Simulation summary

An O atom (neighbours Ga at 1.83 Å (which has 4 O), Zn at 1.95 Å (4 O), In at 2.21 Å (6 O), Zn at 2.26 Å (4 O); 2.95 Å from the defect) at an O vacancy (charge 0; the missing O was bonded to 1 In, 1 Ga and 1 Zn; nearest metals Ga at 1.6 Å, Zn at 1.8 Å, In at 2.0 Å, Zn at 3.4 Å and Ga at 3.5 Å) in amorphous multicomponent oxide with In, Ga and Zn cations in a mole ratio of 1:2:1 was studied in r2SCAN ΔSCF (remark: not checked against measurements; a learned potential made the glass), where its O 1s XPS binding energy shift vs. the mean over O atoms in the defect-free film equals -0.03 eV.
Within DLPNO-CCSD(T)/CBS//B3LYP-D4 plus ωB97M-V/SMD solvation with no outer waters, the aqueous equilibrium [Co(NH3)2(H2O)4]³⁺ + NH3 ⇌ [Co(NH3)3(H2O)3]³⁺ + H2O (remark: the same calculation in ωB97M-V/SMD missed its lab check; the method's mean absolute error on like measurements is 9.5 log units; a species may have a lower form) is found to have a log10 K_assoc at T = 25 °C of 12.2.
Within HSE06 on r2SCAN+rVV10 geometries, rock salt Ga0.75Sc0.25N with Y on 4.17% of the cation sites (stress-free, one quasi-random Ga34Sc12Y2N48 cell) (remark: the same calculation in r2SCAN+rVV10 missed its lab check) is found to have an energy above the wurtzite phase of 504.8 meV per formula unit.
Within PBE0-D3(BJ)//ωB97X-D3(BJ), the gas-phase dissociative electron attachment e⁻ + VO(OiPr)3 → VO(OiPr)2 + OiPr⁻ (remark: not checked against measurements) is found to have a thermochemical threshold at 0 K of 1.95 eV.